Within r²SCAN+rVV10, a freestanding HfO₂ membrane with (011) faces and 8 cation layers, derived from the monoclinic P21/c polymorph (1 NH₃ adsorbed on each surface per 37 Å² cell) (remark: not checked against measurements) is found to have a surface energy (mean of both faces, relative to the crystal and free NH3 at 0 K) of 1.15 J/m2, an energy relative to the bulk monoclinic (P21/c) phase and free NH3 at 0 K of 333.5 meV per cation and an energy change from the bare film (per NH3 taken up, negative if favorable) of -1.947 eV.
Within one-shot HSE06 on r²SCAN+rVV10 orbitals and geometries, a free-standing (100) film of 6 cation layers cut from polar orthorhombic (Pca21) ZrO2 (polar axis c, with 1 × (O added as a peroxide) on each face per 26 Å² cell) (remark: not checked against measurements; it may have no barrier to the lower form; only metastable) is found to have a surface energy (mean of both faces, relative to the crystal and free O2 at 0 K) of 1.52 J/m2, an energy relative to the bulk monoclinic (P21/c) phase and free O2 at 0 K of 468.7 meV per cation, an energy change from the bare film (per O added as a peroxide, taking up O2, negative if favorable) of 0.234 eV and a change in ionisation energy from the bare film (from the bulk band edge, mean of both faces) of -0.10 eV.
a freestanding Hf₀.₅Zr₀.₅O₂ membrane with (-111) faces and 4 cation layers, derived from the monoclinic P21/c polymorph (bare, with alternating planes of hafnium and zirconium) was studied in r²SCAN+rVV10 (remark: not checked against measurements), where its surface energy (mean of both faces) equals 1.43 J/m2, its energy relative to the bulk monoclinic (P21/c) phase equals 489.3 meV per cation and its magnitude of the difference between its faces' vacuum levels equals 0.00 eV.